yttrium rhodium germanide YRhGe3 (I4mm) by PBEsol => bulk modulus B 112 GPa